PBE+D3(BJ) predicts that NbWMo$_2$Se$_8$ (No. 156) (under biaxial strain of -3% in the (0001) plane, other dimensions fixed) has an electronic density of states near the Fermi level (within about 0.4 eV) of 0.249 states/eV per atom, a strain energy per atom of 27.34 meV atom⁻¹ and an average in-plane stress (tensile positive) of -7.505 GPa.

r²SCAN+rVV10 predicts that I (Fmmm) (at 2 GPa) has an electronic density of states near the Fermi level (within about 0.4 eV) of 0.469 states/eV per atom.